Calculated properties

formula	space group	system	functional	median free path (heat carriers) [nm]	median speed (heat carriers) [km/s]	median lifetime (heat carriers) [ps]
MgNi2O3	P-3m1	at 600 K	r²SCAN+U	20	4.0	4.3
NiIr2F9	P321	at 300 K	r²SCAN+U	23	2.6	8.9
GaPt2Zr2Sb	I-42d, tetragonal	at 600 K	r²SCAN	32	2.3	13
InFeLa3S7	P63, hexagonal	at 300 K	r²SCAN	17	2.0	7.5
tetraindium triselenide	Pnnm, orthorhombic	at 300 K	r²SCAN+rVV10	26	1.4	17
alpha-VO4Te	P21/c, monoclinic	at 600 K	r²SCAN+U	28	2.7	9.3
diindium pentatelluride	I4/m, tetragonal	at 600 K	r²SCAN+rVV10	25	1.4	17
copper selenate	P21/m, monoclinic	at 300 K	r²SCAN	13	2.6	4.7
VAlLa3Se7	P63, hexagonal	at 600 K	r²SCAN+rVV10	14	1.8	7.2
CaGaO4B	Ccc2, orthorhombic	at 600 K	r²SCAN	15	2.9	4.7
CdCa2P2	Cmc21, orthorhombic	at 600 K	r²SCAN	20	2.7	6.2
LiTa3O8	P21/c	at 300 K	r²SCAN	33	2.5	10